[PBEsol+DMFT] intermetallic Ti3V, (110) slab, thickness of about 11 Å, with substitution of the outermost Ti by Hf: largest lasting moment of a d shell in the paramagnet = 0.436 μB, largest instantaneous moment of a d shell = 1.987 μB, mass enhancement of the quasiparticles = 1.268
[PBEsol+DMFT] intermetallic RhCoNi4Al6 (No. 25): largest lasting moment of a d shell in the paramagnet = 0.333 μB, largest instantaneous moment of a d shell = 1.339 μB